SbTeCl (space group P3m1)
functional: r2SCAN+rVV10 shifted to the HSE06 gap
calculated onset energy in excess of the band gap E<sub>g</sub>: 0.39 eV
direct absorption onset at α = 10 μm⁻¹: 2.30 eV
589 nm absorption coefficient due to k-conserving transitions: 2.7 per μm
maximum theoretical PV efficiency for a 0.5-micrometer-thick absorber (direct absorption only): 22.0 %

PbSnI<sub>4</sub> (space group C2/m)
functional: r2SCAN+rVV10 shifted to the HSE06 gap
calculated onset energy in excess of the band gap E<sub>g</sub>: 0.28 eV
direct absorption onset at α = 10 μm⁻¹: 3.30 eV
589 nm absorption coefficient due to k-conserving transitions: 0.00 per μm
maximum theoretical PV efficiency for a 0.5-micrometer-thick absorber (direct absorption only): 7.6 %

USeCl (space group P-1)
functional: r2SCAN+rVV10 shifted to the HSE06 gap
calculated onset energy in excess of the band gap E<sub>g</sub>: 0.08 eV
direct absorption onset at α = 10 μm⁻¹: 1.89 eV
589 nm absorption coefficient due to k-conserving transitions: 23 per μm
maximum theoretical PV efficiency for a 0.5-micrometer-thick absorber (direct absorption only): 26.6 %

Ho7PtI12 (space group R-3)
functional: r2SCAN+rVV10 shifted to the HSE06 gap
remark: 4f levels left out
calculated onset energy in excess of the band gap E<sub>g</sub>: 0.11 eV
direct absorption onset at α = 10 μm⁻¹: 1.14 eV
589 nm absorption coefficient due to k-conserving transitions: 17 per μm
maximum theoretical PV efficiency for a 0.5-micrometer-thick absorber (direct absorption only): 12.9 %

CsRbKSb (space group P-3m1)
functional: r2SCAN+rVV10 shifted to the HSE06 gap
calculated onset energy in excess of the band gap E<sub>g</sub>: 0.31 eV
direct absorption onset at α = 10 μm⁻¹: 1.79 eV
589 nm absorption coefficient due to k-conserving transitions: 35 per μm
maximum theoretical PV efficiency for a 0.5-micrometer-thick absorber (direct absorption only): 21.6 %

Rb3ErTm2Te6 (space group C2/m)
functional: r2SCAN+rVV10 shifted to the HSE06 gap
remark: 4f levels left out
calculated onset energy in excess of the band gap E<sub>g</sub>: 1.04 eV
direct absorption onset at α = 10 μm⁻¹: 3.07 eV
589 nm absorption coefficient due to k-conserving transitions: 0.00 per μm
maximum theoretical PV efficiency for a 0.5-micrometer-thick absorber (direct absorption only): 2.7 %

Li<sub>4</sub>Ni<sub>3</sub>SnO<sub>8</sub> (space group C2/m)
functional: r2SCAN+U shifted to the HSE06 gap
calculated onset energy in excess of the band gap E<sub>g</sub>: 0.29 eV
direct absorption onset at α = 10 μm⁻¹: 2.39 eV
589 nm absorption coefficient due to k-conserving transitions: 2.1 per μm
maximum theoretical PV efficiency for a 0.5-micrometer-thick absorber (direct absorption only): 18.5 %

HgCrSbCl<sub>6</sub> (space group P312)
functional: r2SCAN+U+rVV10 shifted to the HSE06 gap
calculated onset energy in excess of the band gap E<sub>g</sub>: 0.08 eV
direct absorption onset at α = 10 μm⁻¹: 2.24 eV
589 nm absorption coefficient due to k-conserving transitions: 0.00 per μm
maximum theoretical PV efficiency for a 0.5-micrometer-thick absorber (direct absorption only): 11.6 %

Na<sub>3</sub>Pb<sub>2</sub>PaSe<sub>6</sub> (space group C2/m)
functional: r2SCAN+rVV10 shifted to the HSE06 gap
calculated onset energy in excess of the band gap E<sub>g</sub>: 0.43 eV
direct absorption onset at α = 10 μm⁻¹: 3.02 eV
589 nm absorption coefficient due to k-conserving transitions: 0.00 per μm
maximum theoretical PV efficiency for a 0.5-micrometer-thick absorber (direct absorption only): 9.0 %

CsTiVF<sub>6</sub> (space group Imma)
functional: r2SCAN+U shifted to the HSE06 gap
calculated onset energy in excess of the band gap E<sub>g</sub>: 0.25 eV
direct absorption onset at α = 10 μm⁻¹: 2.24 eV
589 nm absorption coefficient due to k-conserving transitions: 4.8 per μm
maximum theoretical PV efficiency for a 0.5-micrometer-thick absorber (direct absorption only): 16.0 %

Ba<sub>2</sub>YInS<sub>5</sub> (space group Cmc2<sub>1</sub>)
functional: r2SCAN+rVV10 shifted to the HSE06 gap
calculated onset energy in excess of the band gap E<sub>g</sub>: 0.12 eV
direct absorption onset at α = 10 μm⁻¹: 3.91 eV
589 nm absorption coefficient due to k-conserving transitions: 0.00 per μm
maximum theoretical PV efficiency for a 0.5-micrometer-thick absorber (direct absorption only): 6.6 %

Cs<sub>2</sub>NaAs (space group P6<sub>3</sub>/mmc)
functional: r2SCAN+rVV10 shifted to the HSE06 gap
calculated onset energy in excess of the band gap E<sub>g</sub>: 0.32 eV
direct absorption onset at α = 10 μm⁻¹: 1.87 eV
589 nm absorption coefficient due to k-conserving transitions: 34 per μm
maximum theoretical PV efficiency for a 0.5-micrometer-thick absorber (direct absorption only): 22.4 %